formula  space group  lab value  functional  shear modulus [GPa]  Young's modulus [GPa]
GeSi2As  P-3m1, no. 164  -  r2SCAN+D4  34.5  83.5
Ca3SnTe4  P4/mmm, no. 123  -  r2SCAN+rVV10  27  67
GeNb2Te4  P-1, no. 2  -  r2SCAN+rVV10  26  64
NdBi2  Cmce, no. 64  -  r2SCAN+rVV10  27  69
Ba2BiF2  I4/mmm, no. 139  -  r2SCAN+rVV10  18  48
SrMg2Mo3O12  R-3c, no. 167  -  r2SCAN meta-GGA  29  76
LiMgZr4N6  Pmmm  -  r2SCAN meta-GGA  144  350
Zn8Bi3Sb13  P1, no. 1  -  r2SCAN+rVV10  22  58
Nb2VSi6  C222, no. 21  -  r2SCAN meta-GGA  151  356
karrooite (magnesium dititanate)  Cmcm, no. 63  Young's modulus 250 GPa (298 K)  r2SCAN meta-GGA  79.3  207
ZnBe5O6  P31m, no. 157  -  r2SCAN meta-GGA  131  325
Sc4TiO8  Amm2  -  r2SCAN meta-GGA  59  158